{"formula": "orthorhombic TiO₂ (titanium(IV) oxide)", "sg": "Pnma", "case": "(001)-oriented surface, 13.6 Å film", "xc": "Buckingham (force field)", "surface energy γ [J/m²]": 0.74, "measured": "TiO2 (rutile, P42/mnm): mean surface energy 2.2 J/m² (anhydrous surface)"}
{"formula": "hexagonal Rh₃Al", "sg": "P6₃/mmc", "xc": "SevenNet-l3i5 (machine-learned potential)", "formation enthalpy [eV atom⁻¹]": -0.50}
{"formula": "Ga2PAs", "sg": "C2/m", "case": "(001) surface, 13.4 Å film", "xc": "PBEsol", "workfunction [eV]": 4.48}
{"formula": "Hf4TaS6Te4", "sg": "P-3m1", "case": "neutral S interstitial, 45-atom cell, from the pure elements", "xc": "r2SCAN+D3(BJ)", "formation enthalpy [eV]": 2.87}
{"formula": "B1 aluminium nitride", "case": "(110)-oriented surface, 21.5 Å film", "xc": "LDA", "E_vac − E_VBM [eV]": 4.78, "measured": "AlN (P63mc): ionisation energy 9.5 eV (air-exposed epitaxial film, unchanged after sputter and anneal, synchrotron ARUPS)"}
{"formula": "LiInS₂ (lithium indium disulfide)", "case": "(112̄0)-oriented film, about 8 Å thick (on the ordered crystal's own axes), with Te for the outermost S", "xc": "r2SCAN", "E_vac − E_VBM [eV]": 6.10}
{"formula": "HfSnS4", "sg": "Imma", "xc": "PBEsol", "formation enthalpy [eV atom⁻¹]": -0.96}
{"formula": "WHfMo2Se8", "sg": "Pmm2", "xc": "PBE+D3(BJ)", "mean bond length at the Hf site for 6-fold coordination [Å]": 2.629}
{"formula": "zinc-blende ZnTe", "case": "(110)-oriented surface, 8.7 Å film", "xc": "RPBE+D3(BJ)", "CBM depth below vacuum [eV]": 3.31, "measured": "ZnTe (zincblende, F-43m): electron affinity 3.53 eV"}
{"formula": "trigonal VSe₂ (vanadium(IV) selenide)", "sg": "P3̄m1", "case": "free-standing 2D crystal, 2 layers", "xc": "PBE+D3(BJ)", "net magnetization [μ_B/atom]": 0.17}
{"formula": "orthorhombic RbK₂B₂Ta₃O₁₂", "sg": "Amm2", "xc": "HSEsol", "calculated Eg [eV]": 4.05}
{"formula": "monoclinic InGa₂Al₃N₆", "sg": "Cm", "case": "Ge dopant on an Al site (Ge_Al) (site 3 of 3), 11.1% Ge", "xc": "PBE", "cell length a [Å]": 12.00, "b [Å]": 3.230, "cell parameter along the c axis [Å]": 7.693, "average distance from the dopant site to its 4 nearest neighbors [Å]": 1.927, "change in average atomic volume [%]": 1.371}